DFT results

Crystal	Symmetry	System	Method	Remark	Result
Cu6NbWTe8	P-4m2, No. 115	neutral Te interstitial, supercell size: 32 atoms, reference: pure elements	BEEF-vdW	doubtful: it includes the strain energy of another functional's geometry	E_f 2.4 eV
SrMnF5	C2/c, No. 15	-	CAM-B3LYP	not the ground state	calculated energy of the lowest unoccupied state relative to the highest occupied state 6.817 eV; maximum site-projected spin moment 3.427 μ_B
MoRh2 (001) surface	Pnma, No. 62	16.4-Å-thick slab	BEEF-vdW	-	E_vac − EF 4.5 eV
HfW3C4 (010) surface	C2/m, No. 12	4.7-Å-thick slab	DFT (r2SCAN)	-	average nearest-neighbor distance 2.087 Å; separation of the film's two opposite outermost atomic planes 3.164 Å; min. internuclear distance 2.035 Å
Nb5Ru6Pt (001) surface	Immm, No. 71	6.3-Å-thick slab	HISS	-	calculated bandgap 0.0 eV
TaMo3Se6Te2	P-6m2, No. 187	substitutional In impurity at the Mo site (site 2 of 2), doped with 16.7% indium	r2SCAN+rVV10	-	a 3.426 Å; unit cell dimension c 26.80 Å; avg. dopant–NN distance (6 neighbors) 2.698 Å; relative variation of the volume per atom 3.128 %
RbKBrI	P4/mmm	(110) surface, 3.5 Å film	DFT (LDA)	-	IP 5.8 eV
Nb2VWC3 (11-20) surface	R3m, No. 160	4.6-Å-thick slab	DFT (PBEsol)	-	surface energy per unit area 3.2 J/m^2